crystal & space group & system & functional & remark & result \\
\hline
Si–O bond cleavage in the low-k organosilicate cluster model Si(CH$_3$)$_2$(OH)–OSiH$_3$ by HF with H$_3$PO$_4$ in aqueous solution & - & 3 further explicit waters, etchant at 1 mol/L, its parts already together, associative path & PBE0-D3(BJ)/SMD//B3LYP-D4 & this method missed its lab check & Gibbs free energy of the reactant complex relative to the separated reactants at 25 °C 7.8 kJ mol⁻¹; Gibbs free energy of the first transition state (Si-F bond formation and 2 H transfers) relative to the separated reactants at 25 °C 71.5 kJ mol⁻¹; ΔG(INT) vs. separated reactants (adduct, 25 °C) 55.0 kJ mol⁻¹; ΔG$_{TS2}$ (Si-O breaking + 2 H transfers, T = 25 °C, relative to the free reactants) 66.0 kJ mol⁻¹; G$_{rel}$ of the product complex (25 °C, reference: infinitely separated reactants) 2.6 kJ mol⁻¹ \\
near-interfacial O vacancy in the Al$_2$O$_3$/InAs(001) heterostructure (In-terminated substrate) & - & 1.1 Å into the amorphous Al2O3 from interface 2, the lower cation-terminated (001) face of InAs against Al2O3, at a site bonded to 2 Al + 1 In, Fermi level at the VBM of InAs, against O2 molecules & HSE06 & one site in one model; not checked against measurements & ΔH$_f$ (q = 0) 4.54 eV \\
barium-doped Hf$_{0.5}$Zr$_{0.5}$O$_2$ in the polar Pca2_1 phase, Ba on 3.12% of cation sites with compensating V_O on 1.56% of O sites & - & (111) film at +2% biaxial strain, one quasi-random Zr16Hf15BaO63 cell, uniform polarization reversal with oxygen crossing the cation planes, through Pbcm & r2SCAN & the same calculation in r2SCAN+rVV10 missed its lab check; real films switch at far lower fields & intrinsic coercive field from the maximum slope of the switching path, forward 17.0 MV/cm; backward-switching intrinsic E$_c$, from the steepest gradient of the energy–polarization path 15.7 MV/cm \\
O_i close to the Si(110)–SiO$_2$ boundary & - & 3.2 Å into the amorphous SiO2 from interface 1, bonded to 2 Si at charge 0, bonded to 1 H + 1 Si at charge -2, Fermi level at the VBM of Si, against O2 molecules & HSE06 & one site in one model; its rebonding leaves an atom further out short of a bond; the defect moves or rebonds away from this site; not converged with the cell's size; not checked against measurements & ΔH$_f$ (q = -2) 0.91 eV \\
interstitial O near the interface of monoclinic HfO2(001) on amorphous SiO2 & - & 5.2 Å into the amorphous SiO2 from interface 2, bonded to 1 O + 2 Si at charge +1, bonded to 2 Si at charge -2 & HSE06 & one site in one model; one charge is only metastable; this method missed its lab check & trap level E$_t$(+1/0) above E$_V$ of monoclinic HfO$_2$ -0.21 eV; E$_C$(m-HfO$_2$) − E(+1/0) 5.90 eV; thermodynamic charge-state transition energy (+1/0) measured from the valence band top of amorphous SiO$_2$ 0.39 eV; conduction band minimum of amorphous SiO$_2$ minus the (+1/0) charge transition level 7.08 eV \\
W(110) surface carrying 1.2 adsorbed bromine atoms per nm², with no termination before adsorption & - & reaction HBr(g) → Br(surface) + 1/2 H2(g), 0.85 nm² cell & RPBE//r²SCAN+rVV10 & r2SCAN+rVV10 missed its lab check & average reaction energy from zero to this coverage -1.67 eV \\
hexagonal GaN & - & pair made of an In-on-Ga substitution and a Ga vacancy, net spin 3 μB at charge 0 and 2 μB at charge -1 & r2SCAN & the spin is unsure & generalized coordinate change ΔQ, charge states 0/-1 1.82 amu^½ Å; largest shift in atomic position between the relaxed 0 and -1 charge states 0.11 Å \\
cubic Nb & Im-3m, cubic & substitutional Al on the Nb site at the 1/2⟨111⟩ edge dislocation, Burgers vector 1/2⟨111⟩, line along ⟨112⟩, glide plane (110), one defect per 8.0 Å of line & PBEsol & - & shortest interatomic distance to Al in the bulk crystal 2.85 Å; Lowdin charge of Al, bulk -0.60 e \\
amorphous Ga-Zn oxide (Ga:Zn = 1:5) & - & O atom (bonded to 2 Ga and 1 Zn; 2.99 Å from the defect) at interstitial H (charge -1; as a hydroxyl; nearest metals Zn at 2.5 Å, Zn at 2.5 Å, Zn at 3.3 Å, Zn at 3.4 Å and Zn at 3.6 Å) & LAK on r²SCAN geometries & such values missed their lab check; a learned potential made the glass; it may ionize in a larger cell; metals trap two of the electrons, and in HSE06 such forms are almost never as stable as charge +1 & ¹⁷O quadrupole coupling constant (C_Q) 5.27 MHz \\
glassy Y$_2$O$_3$ & - & reaction Y-O + NH3 → Y-NH2 + H-O of one molecule with one Y-O bond, at one 2.44 Å bond picked as typical, with the attacked Y bonded to 6 O, and the leaving O to 4 Y at angles of 100°, 106° and 142° to the bond, with the molecule beside it, before it reacts & r²SCAN+rVV10 & a learned potential made the glass; other bonds change too & Y···O separation of the attacked centre and the leaving atom 2.38 Å; distance of the molecule's nitrogen atom from the attacked yttrium atom 3.06 Å; N(molecule)–H(transferred) distance 1.04 Å; d(O_leaving–H_transferred) 4.14 Å \\
Ge (Fd-3m) doped with 1.56 at.% substitutional V (6.8×10²⁰ cm⁻³) & - & periodic array of neutral dopants, at the undoped r2SCAN lattice, no spin-orbit coupling, conduction band edge taken at L & r2SCAN & not checked against measurements & V contribution to the conduction band minimum 0.3 %; CBM exchange splitting ΔE$_{ex}$ (minority − majority) 0.007 eV \\
bare WC(0001), ending in W & - & ordered monolayer of the phosphonic acid C4H11O3P (R-PO(OH)2 → RPO3H* + ½ H2, R = butyl), 4.55 molecules per nm², 1 per cell & rev-vdW-DF2 & this kind of calculation missed its lab check; such tilts were far too large & chain tilt with respect to the substrate normal 37 ° \\
(101) α-cristobalite SiO$_2$ with an OCH$_3$ density of 4.9 nm⁻² & - & one impact of a neutral 25 eV Ar atom, incident along the normal, on a line that passes 2.00 Å from H 1.9 Å above the top and 1.51 Å from H 0.6 Å above the top, slab at 0 K, at the moment of the greatest force on the projectile & r²SCAN molecular dynamics & the total energy wasn't well conserved; one trajectory, not a mean & E$_{kin}$,proj 2.13 eV \\
CH3C(O)2CHC(CH2)O adsorbed on Rh(100) & - & - & optB88-vdW//rev-vdW-DF2 & the same calculation in rev-vdW-DF2 missed its lab check & ΔE$_f$ (vs. CH$_4$(g), H$_2$O(g), H$_2$(g)) 4.35 eV \\
product-side complex on the gas-phase ligand-exchange pathway from Ga(CH$_3$)$_2$F + Al(CH$_3$)$_3$ to Ga(CH$_3$)$_3$ + Al(CH$_3$)$_2$F & - & singlet & r²SCAN-D4//ωB97X-D3(BJ) & not checked against measurements & relative enthalpy at 298 K (vs. separated reactants) -154.3 kJ mol⁻¹ \\
*CH$_2$CHCCCHCHC → *CHCHCCCHCHC + *H over Ir(100) & - & - & r²SCAN+rVV10//rev-vdW-DF2 & the same calculation in rev-vdW-DF2 missed its lab check & reaction barrier measured from the adsorbed reactant 0.27 eV \\
Ge–O bond cleavage in Ge(SiH$_3$)$_3$-OH (a cluster model of SiGe) by F⁻ in aqueous solution & - & 3 further explicit waters, etchant at 1 mol/L, associative path & LC-ωPBE-D3(BJ)/SMD//B3LYP-D4 & this method missed its lab check; in ωB97M-V/SMD it lies below a neighboring minimum, so is no barrier from that side & relative free energy of the second transition structure (H transfer) at 25 °C, with the sum of the isolated reactants set to zero 72.2 kJ mol⁻¹; Gibbs free energy of TS3 (Ge-O bond cleavage and H transfer) relative to the separated reactants at 25 °C 85.2 kJ mol⁻¹ \\
the gas-phase protolysis Al(C2H5)2(CH3O) + CH3OH → Al(C2H5)(CH3O)2 + C2H6 & - & - & transition-state theory with Eckart tunneling on CCSD(T)//ωB97X-D3(BJ) & the same calculation in ωB97M-V missed its lab check on rates; overstated, as the saddle lies below the reactants & log₁₀ of the rate coefficient in cm³ molecule⁻¹ s⁻¹ at 100 °C in the high-pressure limit -13.0; log₁₀ of the rate coefficient in cm³ molecule⁻¹ s⁻¹ at 200 °C in the high-pressure limit -13.4; log₁₀ of the rate coefficient in cm³ molecule⁻¹ s⁻¹ at 300 °C in the high-pressure limit -13.6; log₁₀ of the rate coefficient in cm³ molecule⁻¹ s⁻¹ at 400 °C in the high-pressure limit -13.7 \\
interstitial H in amorphous InGaZnO4 & - & 168-atom sample no. 1 & r²SCAN + transition-state theory & a learned potential made the glass; not checked against measurements & proton-to-deuteron diffusion coefficient ratio at 400 °C 1.5 \\
a-InGaZnO (In:Ga:Zn = 2:1:3) & - & O atom (bonded to 2 In and 1 Zn; 2.68 Å from the defect) at an O vacancy (charge +2; the missing O was bonded to 3 In and 1 Zn; nearest metals In at 2.1 Å, In at 2.4 Å, In at 2.7 Å, Zn at 2.8 Å and Zn at 3.4 Å) & HSE06 on r²SCAN geometries & such values missed their lab check; a learned potential made the glass; includes a lasting rearrangement of the glass & ¹⁷O quadrupole coupling constant (C_Q) 5.18 MHz \\
the reaction Mo((CH3)3CN)2Cl2* → Mo((CH3)3CN)2Cl* + Cl* on Mo(110) precovered with 11.4 O per nm² & - & 1.75 nm² cell & RPBE//rev-vdW-DF2 & the layer has a lower arrangement that the search missed; the barrier may be too high, as the path starts above the reactants' lowest state; the layer rearranges into a higher form than its reference, and a lower one may exist; the clean surface's value is doubtful & transition-state energy relative to that on the clean surface, both referenced to the gas phase 4.35 eV \\
corundum (Al$_2$O$_3$) & - & pair made of an Y-on-Al substitution and an O interstitial, charge +2, spin 1, about C1 symmetry, nucleus: Al with 6 O at 1.80 to 2.04 Å, 3.19 Å from the atom with the most spin & HSE06 & the isotropic part lacks core polarization & isotropic hyperfine parameter a for ²⁷Al 6.98 MHz; axial part b of the aluminum-27 hyperfine interaction (A∥ = A$_{iso}$ + 2b) 2.13 MHz \\
cubic Ga$_7$AlAs$_8$ & F-43m, cubic & Au-on-Al substitution, an ordered alloy, with the pure elements as reservoirs & r²SCAN with HSE06 band edges & not checked against measurements & formation energy for E$_F$ in the middle of the band gap 2.48 eV; stable charge state q at midgap E$_F$ -1 e \\
monoclinic ZrO2 & P21/c & Mo on Zr's site, charge +1, spin 1/2, about C1 symmetry, nucleus: Mo with 7 O at 1.88 to 2.31 Å, part of the defect and with the most spin & HSE06 & not checked against measurements & ⁹⁵Mo quadrupolar coupling constant C$_Q$ 10.5 MHz; asymmetry of the EFG tensor 0.29 \\